Calculated properties

formula; case; theory; remark; change in adsorption energy relative to the clean surface (positive = weaker binding) [eV]
Ir(C2H4)2(acac) adsorbed on Ir(111) precovered with 2.5 acac per nm²; 1.61 nm² cell, acac: acetylacetonate; optB88-vdW//rev-vdW-DF2; "the same calculation in rev-vdW-DF2 missed its lab check on clean surfaces; it may split as it lands; it binds differently on the clean surface"; 1.31